First-principles data

SnGe3Si2N8 (No. 6)
functional: PBE+D3(BJ)
remark: doubtful
harmonic mean of the directional hole effective masses: 1.562 m_0

cubic perovskite BaNbO3
functional: CHGNet 0.3.0 (machine-learned potential)
polycrystalline longitudinal elastic wave velocity vl: 5.636 km s⁻¹
transverse wave speed cT in a polycrystalline solid: 2.764 km s⁻¹
elastic-constant Debye temperature TD: 380.6 K

RhAg2Cu2Al5 (Cm), +3% shear strain between [001] and [010]
functional: PBEsol
N(E) within ~0.2 eV of EF: 0.258 states/eV per atom

Li2NiZrO4 (No. 12)
functional: PBE
remark: doubtful
electron band mass: 2.37 m_0

MoVS4 (No. 187), under biaxial strain of +1.5% in the (0001) plane
functional: PBE+D3(BJ)
volume per atom: 17.3 Å³ per atom

Cu2TeSe (P-6m2), -2% biaxial strain in the (0001) plane
functional: MS2
volume per atom: 17.8 Å³ per atom

In3Al2P5 (No. 119), under biaxial strain of +2% in the (001) plane
functional: r2SCAN+D4
harmonic mean of the directional hole effective masses: 0.266 m_0

Cs3K3CoO4 (P63mc)
functional: PBE+U
volume per atom: 23.5 Å³ per atom

Sr3TiRuO7 (No. 107)
functional: PBE
crystal density: 5.469 g/cm³
mean nearest-neighbour distance: 2.126 Å
lattice parameter a: 3.919 Å
lattice constant c: 20.71 Å
mean distance d_avg of the 6 nearest atoms from the Ti site: 1.967 Å

Ru2PtNi (P4/mmm)
functional: SevenNet-l3i5 (machine-learned potential)
remark: without LO-TO splitting
highest optical phonon frequency at Γ: 201 cm^-1

Rb2AuGaBr6 (No. 225)
functional: PBE
remark: doubtful: it includes the strain energy of another functional's geometry
formation energy: -1.10 eV atom⁻¹

SrMnTiSe4 (Imma)
functional: PET-OMat-S (machine-learned potential)
formation energy: -1.02 eV atom⁻¹

rock-salt lanthanum monophosphide
functional: PBEsol
crystal density: 5.285 g/cm³
mean nearest-neighbour distance: 2.988 Å
lattice parameter a: 5.977 Å
mean distance d_avg of the 6 nearest atoms from the P site: 2.988 Å
expt.: density = 5.18 g/cm³ (cubic, theoretical density), a = 6.01 Å (rock-salt)

GeSi4C (No. 156), under biaxial strain of -1% in the (0001) plane
functional: MACE-MPA-0 (machine-learned potential)
strain energy: 1.381 meV atom⁻¹
average in-plane stress (tensile positive): -1.252 GPa

PdCo3 (R-3m), -2.25% biaxial strain in the (0001) plane
functional: PBEsol
total magnetic moment per atom: 1.34 μB per atom

CaAu2Cd (No. 225)
functional: optB88-vdW
volume per atom: 21.5 Å³ per atom